crystal  symmetry  system  theory  remark  E_surf [J/m2]  observed
(11-20) MgO2Zn surface  P3m1, no. 156  d_slab = 9.9 Å  MACE-MPA-0 (machine-learned potential)  -  1.1  -
TiNbRu2  P4/mmm  (110) surface, 4.4 Å film  DFT (PBE)  -  2.1  -
(100) Ge2MoSi2Ta surface  C2/m, no. 12  d_slab = 12.2 Å  SevenNet-l3i5 (machine-learned potential)  -  0.9  -
(11-20) MgN2Sn surface  P3m1, no. 156  d_slab = 5.1 Å  PET-OMAD-S (machine-learned potential)  -  1.5  -
(11-20) AsGa2P surface  P3m1, no. 156  d_slab = 9.8 Å  PET-OMAD-S (machine-learned potential)  -  0.7  -
(11-20) C2TiZr surface  R-3m, no. 166  d_slab = 6.4 Å  DFT (PBE)  -  3.1  -
(001) IrNa4O4 surface  I4/m, no. 87  d_slab = 4.8 Å  DFT (PBE)  -  0.4  -
(001) Ag surface  -  d_slab = 16.2 Å  SCC-DFTB (tight binding)  -  1.2  Ag (Fm-3m): mean surface energy = 1.14 J/m² (crystal-vapor)
(010) GeNi2Si surface  P2_1/m, no. 11  d_slab = 6.7 Å  DFT-LDA  doubtful: it includes the strain energy of another functional's geometry  2.1  -
(11-20) CdSeTeZn surface  R3m, no. 160  d_slab = 6.6 Å  DFT (PBE)  -  0.3  -
TiCrC2  R-3m  (11-20) surface, 8.8 Å film  PET-OMAD-S (machine-learned potential)  -  2.9  -
CuSnO2  P4/nmm  (100) surface, 3.8 Å film  DFT (PBE)  doubtful: it includes the strain energy of another functional's geometry  0.3  -
(11-20) Li2NbO6Ta surface  R-3, no. 148  d_slab = 7.7 Å  vdW-DF-C09  doubtful: it includes the strain energy of another functional's geometry  1.5  -
TiNb  I41/amd  (110) surface, 4.6 Å film  DFT (PBE)  doubtful: it includes the strain energy of another functional's geometry  2.0  -
(010) C5Hf2NbTi2 surface  Imm2, no. 44  d_slab = 6.7 Å  MACE-MPA-0 (machine-learned potential)  -  2.0  -
SnHfGe2  R3m  (11-20) surface, 8.7 Å film  DFT (PBE)  doubtful: the cells may differ in a second way, such as a distortion that only some of them made, so their differences needn't come from the stated change  -0.3  -